orthorhombic Nb2Tl5S4Br9 (Immm) | HSE06 hybrid DFT | calculated least direct gap 2.61 eV
cubic CuAgK2F6 (Fm-3m) | HSE06 hybrid DFT | calculated least direct gap 1.96 eV | density 3.94 g/cm³
α-thorium tetrachloride | HSE06 hybrid DFT | calculated least direct gap 5.40 eV
orthorhombic CuLuSrSe3 (Cmcm) | HSE06 hybrid DFT | calculated least direct gap 2.18 eV
LuSc2Te2Br5 (P-1) | HSE06 hybrid DFT | calculated least direct gap 1.29 eV
glaserite-type V2YK3O8 | DFT (PBE) | calculated least direct gap 3.45 eV
cubic ScNi3O3N (Pm-3m) | r2SCAN meta-GGA | calculated least direct gap 1.45 eV
monoclinic CuBiS2 (P21/m) | HSE06+D3 | calculated least direct gap 1.06 eV | calculated band gap with spin-orbit coupling 0.67 eV | density 6.70 g/cm³ | energy above competing phases 82 meV/atom [lab value: CuBiS2 (Pnma): band gap = 1.65 eV (approximate value), band gap = 1.65 eV; CuBiS2 (emplectite, Pnma): density = 6.38 g/cm³]